* Cl-passivated Si(111), reaction GeCl2(g) + Cl* → GeCl3* (insertion in a surface bond) at a surface Si atom, slab area 1.15 nm² per cell: HSE06-D3(BJ)//r²SCAN+rVV10 (remark: not checked against measurements) binding energy of the reactant to the surface (negative if bound) -0.39 eV, reaction energy ΔE (separated reactants → product) 0.30 eV